When hydrolysis of the Si–Ge bond in the SiGe cluster model Si(GeH3)(OH)2-GeH3 by H2O in aqueous solution (+2 explicit H2O, pure H2O, direct, no adduct, not the lowest path found) is calculated with PBE0-D3(BJ)/SMD//B3LYP-D4 (remark: this method missed its lab check; ωB97M-V's barriers for Ge and SiGe are far above those from measured etch rates), the ΔG‡(25 °C, largest rise from reactants or any earlier minimum) is 86.3 kJ/mol.

We ran rev-vdW-DF2 on the reaction H2* + Cl* → HCl* + H* on Rh(211) precovered with 5.6 Cl per nm² (1.07 nm² cell) (remark: not checked against measurements) and found that its reaction energy for separately adsorbed reactants and products is 0.04 eV.

When the band of the O-H stretch of OH bonded to Sn (3 modes per cell) at the reacting site before the step Sn-O-H* + HfCl4 → Sn-O-HfCl3* + HCl (earlier: SnCl4 binds at O-H and loses Cl as HCl, then H2O replaces the grafted group's Cl with OH, releasing HCl (three times)) on α-cristobalite SiO2(101) with 4.9 single silanols per nm² (1.6 nm² cell) is calculated with rev-vdW-DF2, the bond length averaged over the stretching bonds is 0.975 Å.

We ran r2SCAN-D4//ωB97X-D3(BJ) on gaseous PCl2(NiPr2) (name: dichloro(diisopropylamino)phosphine) (remark: not checked against measurements; the ion is at best metastable) and found that its adiabatic ionization energy is 8.06 eV.

When a free-standing (111) film of 6 cation layers cut from polar orthorhombic (Pca21) HfO2 (polar axis c, with 1 × (OH⁻ added on the positive face and H⁺ added on the negative face), doped with 1 Al for Hf and 1 interstitial H per 45 Å² cell, dopants in the outermost cation layer at the polarization's negative face) is calculated with LDA on r2SCAN+rVV10 geometries (remark: not checked against measurements; includes a lasting rearrangement of the host), the reaction energy for Al doping that consumes corundum and H2O and yields monoclinic HfO2 is -0.564 eV per Al.

We ran HSE06 on r2SCAN geometries on an added Rh atom in a-SrTiO3 (charge state q = +1, electron chemical potential at midgap, average over the cells' most stable sites) (remark: not checked against measurements; a learned potential made the glass) and found that its formation energy with μ_Rh set to the energy of an isolated Rh atom is -3.60 eV.

When the point defect Mn_Ti in rutile titanium dioxide (charge -2, spin 5/2, about D2h symmetry, nucleus: Ti with 6 O at 1.87 to 1.99 Å, 3.56 Å from the atom with the most spin, mean of 4 alike) is calculated with PBEsol on HSE06 geometries (remark: not checked against measurements), the ⁴⁷Ti QCC is -24.3 MHz.

We ran r2SCAN+rVV10//rev-vdW-DF2 on SiH3CH3(a) → SiH2CH3(a) + H(a) on Si-terminated NbSi2(10-12) predosed to a coverage of 5.2 I atoms/nm² (periodic surface cell of 1.53 square nanometres) (remark: the same calculation in rev-vdW-DF2 missed its lab check on clean surfaces' barriers; the surface itself rearranges; an adsorbed state may be short-lived; the layer rearranges into a higher form than its reference, and a lower one may exist) and found that its forward barrier E_a,fwd, referenced to the adsorbed reactant is 0.01 eV.

We ran r2SCAN+rVV10 on a shorted capacitor of polar (Pca21) Hf0.5Zr0.5O2 (001) between Mo(110) electrodes (8 cation planes thick, ordered alloy, bcc Mo strained to fit the film, abrupt single-domain model, polarization counted from cubic fluorite, with Ti in place of the metal of the electrode's first plane at its top interface, polarized away from the top interface, at the interface that the polarization points toward) (remark: not checked against measurements) and found that its areal number density of film Hf to electrode Mo contacts is 13.9 per nm², its min. contact length (film Hf to electrode Mo) is 2.80 Å and its average Hf(film)–Mo(electrode) contact distance is 3.25 Å.

When the gas-phase ligand exchange TaI5 + SiH(CH3)3 → TaHI4 + SiI(CH3)3 is calculated with PBE0-D3(BJ)//ωB97X-D3(BJ) (remark: not checked against measurements), the Δ‡H at 298 K (singlet PES, referenced to separated reactants) is 30.2 kJ/mol.

When Si–H hydrolysis of SiH3-H (aqueous, H3PO4-assisted) (with 3 extra water molecules treated explicitly, 1 mol L⁻¹ etchant, direct pathway involving no adduct) is calculated with r2SCAN-D4/SMD//B3LYP-D4 (remark: this method missed its lab check), the ΔG‡(25 °C, largest rise from reactants or any earlier minimum) is 109.3 kJ/mol and the log10(k_Eyring/s⁻¹) per bond at 25 °C with 1 mol/L etchant is -6.4.

When an O atom (bonded to 3 In and 1 Zn; 2.97 Å from the defect) at interstitial H (charge -1; as a hydroxyl; nearest metals Zn at 2.2 Å, Zn at 2.4 Å, Zn at 2.5 Å, In at 2.7 Å and In at 2.7 Å) in amorphous In-Zn mixed oxide with a molar In-to-Zn ratio of 1:2 is calculated with HSE06 on r2SCAN geometries (remark: such values missed their lab check; a learned potential made the glass; metals trap two of the electrons, and in HSE06 such forms are almost never as stable as charge +1; includes a lasting rearrangement of the glass), the ¹⁷O quadrupolar coupling constant C_Q is -1.66 MHz.